Calculated properties

[r²SCAN] HfSnO3 (R3m): mass density = 7.97 g/cm³, signed distance to the hull of all other phases (positive above) = 144 meV atom⁻¹, atomisation energy per atom = 6.33 eV/atom
[HSE] GaVO4 (gallium vanadate) (P-1): theoretical lowest direct bandgap = 4.78 eV